r2SCAN+rVV10 run on triclinic C28H28Cu2I2N6S2 (0 0 1) [P-1, #2], outermost layer 2 H (out of CH2), subsurface a half layer of H, N, C, C, C, S (out of HS) and CH and, on the other side, outermost layer H (out of HS), subsurface C, H, a half layer of H, C (out of CH2) and NI finished: average surface formation energy = 0.17 J m-2, height of occupied surface states above the valence-band maximum (VBM) = 0.32 eV, average tensile surface stress (τ11 + τ22)/2 = 0.0 N/m
DFT (r2SCAN) run on triclinic ZnVSF5 (1 0 0) [P-1, #2], outermost layer a half layer of F, subsurface S and, on the other side, outermost layer a half layer of F, subsurface F and F finished: average surface formation energy = 0.30 J m-2, average tensile surface stress (τ11 + τ22)/2 = 0.1 N/m
DFT (r2SCAN) run on triclinic Rh3Ga5 (0 0 1) [P-1, #2], outermost layer a half layer of Ga, subsurface RhGa and, on the other side, outermost layer a half layer of Ga, subsurface Rh finished: average surface formation energy = 1.47 J m-2, average tensile surface stress (τ11 + τ22)/2 = 1.6 N/m
DFT (r2SCAN) run on cubic Mn2RuSi (1 1 1) [F-43m, #216], outermost layer Mn, subsurface Si and, on the other side, outermost layer Mn, subsurface Ru finished: average surface formation energy = 1.76 J m-2, average tensile surface stress (τ11 + τ22)/2 = 2.4 N/m
DFT (r2SCAN) run on orthorhombic TaVW (1 0 1) [Imma, #74], outermost layer Ta, subsurface V and, on the other side, outermost layer VW2, subsurface Ta finished: average surface formation energy = 3.59 J m-2, average tensile surface stress (τ11 + τ22)/2 = 3.3 N/m
DFT (r2SCAN) run on cubic Ni2GaO4 (1 0 0) [Fd-3m, #227], outermost layer Ga, subsurface Ni2O4 and, on the other side, outermost layer Ni2O4, subsurface Ga finished: average surface formation energy = 1.32 J m-2, average tensile surface stress (τ11 + τ22)/2 = -0.4 N/m
DFT (r2SCAN) run on tetragonal Ca5Zn3 (1 0 1) [I4/mcm, #140], outermost layer Ca, subsurface Ca and Zn and, on the other side, outermost layer Ca, subsurface Zn finished: average surface formation energy = 0.70 J m-2, average tensile surface stress (τ11 + τ22)/2 = 0.6 N/m
DFT (r2SCAN) run on Cu4Ti7S16 [R3m], (0001) surface, ending in Cu over 4 S, 3 Ti, 4 S, Cu and Ti and, on the other side, ending in Cu over Cu, 4 S, 3 Ti, 4 S and Ti finished: average surface formation energy = 0.37 J m-2, average tensile surface stress (τ11 + τ22)/2 = -1.0 N/m
DFT (r2SCAN) run on orthorhombic NbFeP (1 0 0) [Pnma, #62], outermost layer Fe, subsurface P and, on the other side, outermost layer Nb, subsurface Nb finished: average surface formation energy = 2.95 J m-2, average tensile surface stress (τ11 + τ22)/2 = 2.5 N/m
DFT (r2SCAN) run on monoclinic Ba2NdBiO6 (1 1 -1) [C2/m, #12], outermost layer O, subsurface NdBiO2 and, on the other side, outermost layer Ba2O, subsurface O finished: average surface formation energy = 0.94 J m-2, height of occupied surface states above the valence-band maximum (VBM) = 0.28 eV, offset of the empty surface band minimum below the bulk CBM = 0.86 eV, average tensile surface stress (τ11 + τ22)/2 = 0.8 N/m
DFT (r2SCAN) run on Sr7Nb6O21 [R-3], (01-12) surface, ending in half a plane of O over SrO finished: average surface formation energy = 1.27 J m-2, average tensile surface stress (τ11 + τ22)/2 = 0.3 N/m
DFT (r2SCAN) run on Cu2Al2TeS3 [C2], (20-1) surface, ending in Cu over S and, on the other side, ending in S over Al finished: average surface formation energy = 0.48 J m-2, average tensile surface stress (τ11 + τ22)/2 = -0.3 N/m
DFT (r2SCAN) run on trigonal Li3DySb2 (01-11) [P-3m1, #164], outermost layer Li, subsurface Li and Sb and, on the other side, outermost layer Li, subsurface Sb finished: average surface formation energy = 0.64 J m-2, average tensile surface stress (τ11 + τ22)/2 = 0.6 N/m
r2SCAN+rVV10 run on tetragonal Cs2PdI2Br4 (1 0 1) [I4/mmm, #139], outermost layer a half layer of I, subsurface Cs and, on the other side, outermost layer a half layer of I, subsurface I finished: average surface formation energy = 0.26 J m-2, average tensile surface stress (τ11 + τ22)/2 = 0.2 N/m
DFT (r2SCAN) run on rhombohedral CaAu3Al7 (10-11) [R-3c, #167], outermost layer Al, subsurface AuAl finished: average surface formation energy = 1.21 J m-2, average tensile surface stress (τ11 + τ22)/2 = 0.2 N/m
DFT (r2SCAN) run on tetragonal DyPt2Ge2 (0 0 1) [P4/nmm, #129], outermost layer Dy, subsurface Pt and, on the other side, outermost layer Ge, subsurface 2 Pt finished: average surface formation energy = 1.47 J m-2, average tensile surface stress (τ11 + τ22)/2 = 0.6 N/m
DFT (r2SCAN) run on cubic MnCoSb (1 1 1) [Fm-3m, #225], outermost layer a half layer of Mn, subsurface Co finished: average surface formation energy = 1.33 J m-2, average tensile surface stress (τ11 + τ22)/2 = 0.5 N/m
DFT (r2SCAN) run on tetragonal YbGa2Al2 (1 0 1) [I4/mmm, #139], outermost layer Yb, subsurface Al and, on the other side, outermost layer Al, subsurface Ga finished: average surface formation energy = 1.02 J m-2, average tensile surface stress (τ11 + τ22)/2 = 0.7 N/m
DFT (r2SCAN) run on triclinic BaSrLaBiO6 (0 0 1) [P-1, #2], outermost layer O, subsurface O and LaBi and, on the other side, outermost layer O, subsurface BaSr, O and 2 O finished: average surface formation energy = 0.91 J m-2, height of occupied surface states above the valence-band maximum (VBM) = 0.35 eV, offset of the empty surface band minimum below the bulk CBM = 0.86 eV, average tensile surface stress (τ11 + τ22)/2 = 0.5 N/m
DFT (r2SCAN) run on tetragonal HoPd2Ge2 (1 0 1) [I4/mmm, #139], outermost layer Ho, subsurface Pd and, on the other side, outermost layer Pd, subsurface Ge finished: average surface formation energy = 1.33 J m-2, average tensile surface stress (τ11 + τ22)/2 = 0.9 N/m
DFT (r2SCAN) run on cubic Zr3SnO8 (2 1 1) [P-43m, #215], outermost layer a half layer of O, subsurface O, ZrSnO (out of ZrSnO2) and 2 Zr and, on the other side, outermost layer O (out of ZrSnO2), subsurface O, a half layer of O and 2 Zr finished: average surface formation energy = 1.30 J m-2, height of occupied surface states above the valence-band maximum (VBM) = 0.76 eV, offset of the empty surface band minimum below the bulk CBM = 0.81 eV, average tensile surface stress (τ11 + τ22)/2 = 4.8 N/m
DFT (r2SCAN) run on tetragonal Ir4Ge5 (0 0 1) [P-4c2, #116], outermost layer IrGe2, subsurface Ir and, on the other side, outermost layer Ir, subsurface 2 Ge finished: average surface formation energy = 1.97 J m-2, average tensile surface stress (τ11 + τ22)/2 = -0.4 N/m
r2SCAN+rVV10 run on orthorhombic Ga4BiAs3 (1 0 0) [Amm2, #38], outermost layer Ga2BiAs, subsurface Ga2As2 and, on the other side, outermost layer Ga2As2, subsurface Ga2BiAs finished: average surface formation energy = 0.65 J m-2, average tensile surface stress (τ11 + τ22)/2 = 0.7 N/m
DFT (r2SCAN) run on orthorhombic Sr2YCu2GaO7 (4 1 1) [Ima2, #46], outermost layer Sr, subsurface Cu2O4 (out of Cu2O5) and Y2O and, on the other side, outermost layer O, subsurface O (out of Cu2O5) and Sr finished: average surface formation energy = 1.12 J m-2, average tensile surface stress (τ11 + τ22)/2 = 1.3 N/m